DFT results

compound & space group & system & method & cell parameter a [Å] & unit-cell edge length b [Å] & c lattice constant [Å] & ρ$_{calc}$ [g/cm^3] & average nearest-neighbor distance ⟨d$_{NN}$⟩ [Å] & shortest U nearest-neighbour distance [Å] \\
\hline
monoclinic Sr$_{2}$UCu$_{2}$S$_{5}$ & C2/m, no. 12 & uniaxial strain ∥ [001]: +1% & DFT-PBEsol & 12.86 & 3.895 & 9.256 & 5.608 & 2.459 & 2.647 \\